Computed values

the SnSSe-on-ZrSe₂ bilayer, with the SnSSe layer ordered Se-Sn-S upward, going from AbC AbC to AbC BcA stacking by sliding (anion positions in capital letters, lowest plane first, strained to remove the lattice mismatch) was studied in r²SCAN+rVV10 (remark: not checked against measurements), where its in-plane lattice parameter a equals 3.763 angstrom, its ε_biax(ZrSe₂ layer) equals -0.76 %, its biaxial strain in the SnSSe layer (Se-Sn-S from the bottom) equals 0.70 %, its magnitude of the dipole-induced potential step across an isolated SnSSe layer on this lattice equals 0.301 V, its shift in the vacuum electrostatic potential step, Δ(V_above − V_below) equals -71.5 mV and its switchable vertical polarization in 2D (half the absolute difference in areal dipole density between the two states) equals 0.316 pC/m.

a parallel bilayer of GaSe-type AlSe on ZrS2 sliding from AbC AbbA to AbC BccB stacking (anion positions in capital letters, lowest plane first, strained to remove the lattice mismatch) was studied in optB86b-vdW (remark: not checked against measurements), where its in-plane lattice parameter a equals 3.702 angstrom, its shift in the vacuum electrostatic potential step, Δ(V_above − V_below) equals -36.0 mV and its switchable vertical polarization in 2D (half the absolute difference in areal dipole density between the two states) equals 0.160 pC/m.